DFT results

crystal	system	theory	remark	result
bare buckled-dimer Ge(100), p(2×2) cell, following nitrogen adsorption to 6.3 × 10¹⁴ cm⁻²	1.28 nm² supercell	r2SCAN+rVV10	a rebuilt layer, which a real surface needn't reach; from a provisional projection	mean ICOHP of the intact back bonds to Ge before the modification (surface Ge bonded to 2 N of the added atoms) -4.74 eV; mean ICOHP of the intact back bonds to Ge after the modification (surface Ge bonded to 2 N of the added atoms) -4.96 eV
Si0.5Ge0.5(100)-(2×1), with one Cl on each dimer atom, after adsorbing 19.6 O per nm²	1.23 nm² cell	r2SCAN+rVV10	a rebuilt layer, which a real surface needn't reach; from a provisional projection; one random arrangement of the alloy	mean ICOHP of the intact back bonds to Ge before the modification (surface Si bonded to 3 O of the added atoms) -5.41 eV; mean ICOHP of the intact back bonds to Ge after the modification (surface Si bonded to 3 O of the added atoms) -5.81 eV